Compound, Symmetry, System, Functional, N(E) within ~0.4 eV of E_F [states/eV per atom]
Au1 Ga2 Pd1 Sr1, Cmme, "neutral Pd-site vacancy (VPd), 30-atom supercell", DFT (PBEsol), 0.468
Mo1 S3 Se1 V1, Pmm2, "Bi at the S position (Bi_S) (site 2 of 3), 1/12 substitution", rVV10, 0.585